C on Si's site with added H near the interface of SiO2 on 4H-SiC(11-20), 6.8 Å into the 4H-SiC from interface 1 by hybrid DFT (HSE06) (remark: one site in one model; this method missed its lab check) => position of the +1/0 charge transition level relative to the valence-band maximum of 4H-SiC 1.47 eV, position of the 0/-1 charge transition level relative to the valence-band maximum of 4H-SiC 2.59 eV